Calculated properties

a mean-field microkinetic model on RPBE//rev-vdW-DF2 (worse than guessing on published processes) gives Ru growth on Ru(0001) by thermal ALD with successive exposures to Ru(C6H6)(cyclohexa-1,3-diene), CH3CH2I and H2 (doses: 10 Pa for 2 s then 100 Pa for 10 s then 100 Pa for 10 s, with 5 s purges, chd: 1,3-cyclohexadiene) (remark: this model missed its lab check; the model has no sink for the precursor's carbon, so any that stays limits growth; no growth of Ru; that may be false, as this functional puts deposition too far uphill) a net growth per cycle (GPC) of Ru at 100 °C of 0.00 atoms/nm².